Calculations on the reaction MoH2Cp2* + H* → MoHCp2* + H2* on Mo(110) precovered with 4.6 H per nm² (1.75 nm² cell) with optB88-vdW//rev-vdW-DF2 (remark: the same calculation in rev-vdW-DF2 missed its lab check on clean surfaces' barriers; the clean surface was searched harder than the layer; only an estimate, as no saddle converged; the clean surface's cell may differ in width; the clean surface's value is doubtful) yield a TS energy shift, covered minus clean surface, gas-referenced of -0.56 eV.